Calculated properties

Calculations on 1T-TiTe2 [P-3m1] with rev-vdW-DF2 yield a DOS within ~0.4 eV of EF of 0.551 states/eV per atom. With r2SCAN+SOC, we obtain for a neutral Si vacancy (5-fold site) in ThRhSi3 [I4mm] (25-atom cell) a DOS within ~0.4 eV of EF of 0.385 states/eV per atom. With GGA-PBEsol, we obtain for a neutral vacant oxygen site in tetragonal InLiO [#123] (simulation box of 24 atoms) a DOS within ~0.4 eV of EF of 0.176 states/eV per atom. With SCAN, we obtain for a tungsten dopant on a tantalum site in rhombohedral HfTaC₂ [#166] (x_W = 25%) a DOS within ~0.4 eV of EF of 0.274 states/eV per atom. Calculations on a tantalum dopant on a niobium site in a sheet of NbWS₂Te₂ (x_Ta = 25%) with r²SCAN yield a DOS within ~0.4 eV of EF of 0.544 states/eV per atom. Calculations on a neutral Se vacancy (site 4 of 4) in TaNb3Se8 [P2/m] (24-atom cell) with r2SCAN+D3(BJ) yield a DOS within ~0.4 eV of EF of 0.565 states/eV per atom. With rev-vdW-DF2, we obtain for an indium dopant on a hafnium site in trigonal HfZrSe₂Te₂ [#164] (substitution level 1/4) a DOS within ~0.4 eV of EF of 0.293 states/eV per atom. With rVV10, we obtain for a neutral Te vacancy (site 6 of 6) in SnGe2Sb2Te6 [Cm] (33-atom cell) a DOS within ~0.4 eV of EF of 0.337 states/eV per atom. Calculations on a neutral antimony interstitial in hexagonal BaPtSb [#187] (simulation box of 24 atoms) with LAK yield a DOS within ~0.4 eV of EF of 0.385 states/eV per atom. With LDA, we obtain for a sheet of NbWTe4 (remark: doubtful) a DOS within ~0.4 eV of EF of 0.575 states/eV per atom. Calculations on B2 AlCo with GGA-PBE (remark: doubtful) yield a DOS within ~0.4 eV of EF of 0.417 states/eV per atom. Calculations on trigonal HfZr₃Al₄N₈ [#164] with GGA-PBEsol yield a DOS within ~0.4 eV of EF of 0.234 states/eV per atom.